1. polar orthorhombic (Pca21) ZrO2 with Ce on 6.25% of the cation sites, (001) film at +2% biaxial strain, one quasi-random Zr30Ce2O64 cell: r2SCAN+rVV10 volume per cation site 35.34 Å³, mean polar displacement of the anions from their fluorite sites 0.254 Å, mean in-plane stress (positive if tensile) 7.7 GPa
2. Si2N2O in Cmc21, no. 36, Fe incorporated on the Si sublattice (FeSi), most favourable atomic arrangement for each defect charge: HSE (remark: the supercell may bias an open shell's anisotropy; not checked against measurements) slope of the formation energy with tensile biaxial strain in the (001) plane (charge -2, Fermi level at the valence band top) -248 meV/%, slope of the formation energy with tensile strain under uniaxial stress along [100] (charge -2, Fermi level at the valence band top) -142 meV/%
3. aqueous [Hf(CO3)(OH)2(H2O)3] complex, pentagonal bipyramidal, singlet, ligand bound by 2 O; ligand, in any protonation state: carbonate: B3LYP-D4/C-PCM with no outer waters O-H bond length of the most positive H 0.972 Å, zero-point energy 298.7 kJ/mol, coordination number of Hf 7
4. CH3N on the Si-terminated (111) surface of C54-phase TiSi2: RPBE//rev-vdW-DF2 (remark: the same calculation in rev-vdW-DF2 missed its lab check) formation energy (against CH4(g), NH3(g) and H2(g)) 1.10 eV
5. gas-phase reaction e + BBrI2 → BBrI + I⁺ + 2e: r2SCAN-D4//ωB97X-D3(BJ) (remark: not checked against measurements) thermochemical threshold energy at 0 K 13.61 eV
6. amorphous multicomponent oxide with In, Ga and Zn cations in a mole ratio of 1:2:1, In atom (bonded to 5 O; to 6 O without the defect; 2.58 Å from the defect) at an O vacancy holding one H (charge -1; as H on metal; the missing O was bonded to 3 Ga; nearest metals In at 1.6 Å, Zn at 1.7 Å, In at 2.6 Å, Ga at 2.7 Å and Zn at 3.9 Å): HSE06 on r2SCAN geometries (remark: such values missed their lab check, which had only other elements; a learned potential made the glass; metals trap two of the electrons, and in HSE06 such forms are almost never as stable as charge +1) quadrupole coupling C_Q of ¹¹⁵In 151 MHz
7. hydroxylated m-HfO2(-111) with terminal and bridging OH coverages of 2.3 and 2.3 nm⁻², C atom (bonded to 3 H and C) of intact adsorbed EtOH, coverage 0.76 × 10¹⁴ cm⁻²: r2SCAN ΔSCF on r2SCAN+rVV10 geometries (remark: not checked against measurements) core-level C 1s binding-energy shift (relative to C bonded to 3 H and C in gaseous EtOH) -0.37 eV, initial-state part of the C 1s shift (relative to C bonded to 3 H and C in gaseous EtOH) 0.65 eV, final-state (screening) part of the C 1s shift (relative to C bonded to 3 H and C in gaseous EtOH) -1.02 eV
8. gaseous Si(NH2), name: amidosilicon: binary-encounter-Bethe (BEB) theory on Hartree-Fock orbitals with an ωB97M-V threshold (remark: not checked against measurements) peak total electron-impact ionization cross section 6.74 Å², electron energy at the peak of the ionization cross section 56 eV
9. [GeF6]²⁻ dianion in the aqueous phase, octahedral, S = 0: ωB97M-V/SMD//B3LYP-D4 with no outer waters HOMO energy -11.811 eV, LUMO energy (may be a diffuse state) 0.972 eV, continuum solvation energy -860.0 kJ/mol, dipole moment (about the center of mass) 0.01 D
10. a Si dangling bond (backed by two Ge and one Si) near the interface of HfO2/SiO2 on Si0.75Ge0.25(001) strained to Si, 0.6 Å into the Si0.75Ge0.25 from interface 4, the lower (001) face of Si0.75Ge0.25 against SiO2, total charge +1, reaction: Si-H + H in a bond of the channel → bare Si + H2: r²SCAN (remark: one path at one site in one model; a lower spin state wasn't relaxed; only H's modes are counted; the same calculation in HSE06 missed its lab check) zero-point correction to the forward barrier (with hydrogen) -0.082 eV, zero-point correction to the forward barrier (with deuterium) -0.058 eV, zero-point correction to the reverse barrier (with hydrogen) -0.029 eV, zero-point correction to the reverse barrier (with deuterium) -0.020 eV, zero-point correction to the reaction energy (with hydrogen) -0.054 eV, zero-point correction to the reaction energy (with deuterium) -0.038 eV
11. InGaZnO4 in P2/m, no. 10, Li–Hf complex (LiZn–HfIn), Ga and Zn ordered in rows, charge 0, on the In site with 6 O at 2.17 to 2.23 Å, atom: O with 1 Li at 1.99 Å, 1 Hf at 2.03 Å and 2 In at 2.13 to 2.15 Å, 2.0 Å from the defect: r2SCAN ΔSCF (remark: such values missed their lab check) core-level O 1s binding-energy shift (relative to the same site in the perfect crystal) -0.27 eV, core-level O 1s binding-energy shift (relative to the mean over O's sites in the perfect crystal) -0.50 eV, initial-state part of the O 1s shift (relative to the same site in the perfect crystal) -0.47 eV, final-state (screening) part of the O 1s shift (relative to the same site in the perfect crystal) 0.20 eV
12. gas-phase RuCl3(NH2) fragmentation yielding RuCl3 and NH2: r2SCAN-D4//ωB97X-D3(BJ) (remark: not checked against measurements) bond dissociation energy at 0 K 2.39 eV
13. adsorbed SiClF on Si-terminated tetragonal WSi2(112): rev-vdW-DF2 (remark: this method missed its lab check) formation energy (against HF(g), SiH4(g), HCl(g) and H2(g)) -2.66 eV
14. MIM capacitor of t-phase (P42/nmc) ZrO2 (100) with its Si-terminated CoSi2(001) top and bottom electrodes shorted, 8 cation planes thick, clamped to the polar phase's lattice, pseudocubic indices, fourfold axis in the plane along the polar phase's long axis, fluorite-type CoSi2 strained to fit the film, abrupt single-domain model, planes counted from an interface, mean of both sides: r2SCAN+rVV10 (remark: not checked against measurements; the film's middle turned polar) density of states at the Fermi level in cation plane 1 0.10 per eV per cation, density of states at the Fermi level in cation plane 2 0.0069 per eV per cation, density of states at the Fermi level in cation plane 3 0.00024 per eV per cation, density of states at the Fermi level in cation plane 4 3.3e-05 per eV per cation
15. Ti atom at the [1-100]-axis symmetric tilt grain boundary on the (11-21) plane of hcp Ru, most favorable segregation site, 1 solute per 0.84 nm²: r²SCAN shortest Ti-Ru distance from the solute 2.55 Å, Bader charge of the Ti solute 1.45 e, Voronoi volume of the Ti solute 14.0 Å³
16. AlN(0001), with NH2 on three in four of the top Al atoms and NH3 on the rest, band of the rock of NH2 bonded to Al (mixed with the torsion of NH2 bonded to Al; the 2nd highest in wavenumber of 3 such; 2 modes per cell), 1.0 nm² cell: r2SCAN+rVV10 (remark: the slab has an unscreened polarization field) share of the named motion in the band 50 %